Calculated properties

[DFT (PBE)] CaAu2ZrSe4 (I-4m2): theoretical density = 7.050 g cm⁻³, mean NN distance = 2.737 Å, lattice constant a = 5.455 Å, c-axis lattice parameter = 13.31 Å, avg. NN distance at the Ca site (5 neighbors) = 2.880 Å
[DFT (PBEsol)] ordered Ta0.5Nb0.5Bi (Imm2): theoretical density = 12.85 g cm⁻³, mean NN distance = 2.850 Å, lattice constant a = 3.774 Å, lattice parameter b = 3.832 Å, c-axis lattice parameter = 12.37 Å, avg. NN distance at the Bi site (6 neighbors) = 2.856 Å
[DFT (PBE)] CuSbTe2 (copper antimony ditelluride) (R3m), at a pressure of 6 GPa: theoretical density = 7.697 g cm⁻³, mean NN distance = 2.758 Å, shortest Cu–X distance (X in the first shell) = 2.641 Å, longest Cu–X distance (X = first-shell neighbor) = 2.745 Å, volume strain εV = -27.09 %
[DFT (PBEsol)] CsAlO2 (cesium aluminate) (Fd-3m), +1% biaxial strain parallel to (001): theoretical density = 4.727 g cm⁻³, mean NN distance = 2.156 Å, shortest Al–X distance (X in the first shell) = 1.762 Å, longest Al–X distance (X = first-shell neighbor) = 1.762 Å, (001) out-of-plane strain = -1.281 %
[PBE+D3(BJ)] GaSbSe2Te (R3m): theoretical density = 6.242 g cm⁻³, mean NN distance = 2.736 Å, lattice constant a = 3.972 Å, c-axis lattice parameter = 27.87 Å, avg. NN distance at the Ga site (3 neighbors) = 2.586 Å
[DFT (PBEsol)] FeMo7 (Im-3m): theoretical density = 10.18 g cm⁻³, mean NN distance = 2.681 Å, lattice constant a = 6.192 Å, avg. NN distance at the Fe site (8 neighbors) = 2.681 Å
[DFT (PBE)] ZrN (zirconium nitride) (P6_3/mmc): theoretical density = 6.969 g cm⁻³, mean NN distance = 2.327 Å, lattice constant a = 3.195 Å, c-axis lattice parameter = 5.673 Å, avg. NN distance at the Zr site (6 neighbors) = 2.327 Å [experimental value: ZrN (fcc, Fm-3m): density = 7.35 g/cm³]
[DFT (PBEsol)] Ca6AgIn (P-6m2): theoretical density = 3.079 g cm⁻³, mean NN distance = 3.442 Å, lattice constant a = 7.163 Å, c-axis lattice parameter = 5.621 Å, avg. NN distance at the Ca site (12 neighbors) = 3.544 Å
[DFT (PBE)] BaLaInO4 (barium lanthanum indate) (I4mm): theoretical density = 6.586 g cm⁻³, mean NN distance = 2.233 Å, lattice constant a = 4.198 Å, c-axis lattice parameter = 13.02 Å, mean radius of the first coordination shell around the barium site = 2.437 Å
[DFT (PBEsol)] Mn3Pt (Pm-3m) (remark: not the ground state): theoretical density = 12.90 g cm⁻³, mean NN distance = 2.540 Å, lattice constant a = 3.592 Å, avg. NN distance at the Mn site (12 neighbors) = 2.540 Å
[rev-vdW-DF2] SnO (Pbcm): theoretical density = 6.162 g cm⁻³, mean NN distance = 2.157 Å, lattice constant a = 5.872 Å, lattice parameter b = 5.516 Å, c-axis lattice parameter = 4.484 Å, avg. NN distance at the Sn site (4 neighbors) = 2.274 Å [experimental value: SnO (tetragonal, PbO (red) type, P4/nmm): density = 6.4 g/cm³ (X-ray)]
[DFT (PBE)] MgPbC2N4 (C2/m): theoretical density = 4.553 g cm⁻³, mean NN distance = 1.530 Å, lattice constant a = 10.01 Å, lattice parameter b = 3.559 Å, c-axis lattice parameter = 6.513 Å, conventional unit cell angle β = 101.6 degrees